## dried amorphous SiO2, with strained, exposed Si and 1.4 free OH per nm², O atom (bonded to C and Si, and to Si of the surface) of intact adsorbed Si(OEt)4, coverage 0.69 per nm²
PBEsol ΔSCF on r²SCAN+rVV10 geometries results
remark: its lab check passed, but had no case like this; one small patch, and a learned potential made the glass; the surface is metastable, as it has a lower form; at best metastable, as a reacted form is lower
BE(O 1s) relative to E_vac of the surface prior to adsorption (single-line experimental calibration): 539.87 eV
XPS chemical shift of O 1s from the substrate component: 1.69 eV